- N substituting for O together with added H near the amorphous SiO<sub>2</sub>/amorphous InGaZnO<sub>4</sub> interface (structural model 2), 3.5 Å into the amorphous InGaZnO4 from interface 2: r2SCAN (remark: one site in one model; the passivant doesn't stay bonded at the defect; not checked against measurements) E<sub>bind</sub> (> 0 if bound) relative to interstitial H 5.0 Å into amorphous InGaZnO<sub>4</sub>, E<sub>F</sub> at VBM (a-InGaZnO<sub>4</sub>) 0.28 eV